Simulation summary

| Formula | Case | Method | Remark | Shortest C–F bond length [angstrom] | Distance from C to its farthest bonded F neighbor [angstrom] | C-C bond distance [angstrom] | Perpendicular height above the outermost heavy atom of the adsorbate-free substrate [angstrom] |
|---|---|---|---|---|---|---|---|
| clean Pd(111) | C atom (bonded to 3 F and C; one of 2 alike) of intact adsorbed hexafluoroacetylacetone (enol), adsorbed at an areal density of 0.95/nm² | r²SCAN+rVV10 | - | 1.34 | 1.35 | 1.53 | 3.0 |
| pristine rutile SnO2(110) | C atom (in C5HF6O2; bonded to 3 F and C; one of 2 alike) of reacted hexafluoroacetylacetone (enol) (split into C5HF6O2 (on Sn) and H (on O)), adsorbed at an areal density of 0.78/nm² | r²SCAN+rVV10 | other products may be lower | 1.33 | 1.35 | 1.54 | 2.4 |